Computed values

| compound | space group | system | theory | result |
|---|---|---|---|---|
| ordered In0.25Al0.75As | Pmmm | - | TASK | mean density of states in a window of roughly ±0.4 eV centred on E_F 0.324 states/eV per atom |
| C18H14O2Se2 | P-1 | constrained to the C18H14O2S2 lattice | HSE06+D3 | calculated band gap 1.38 eV |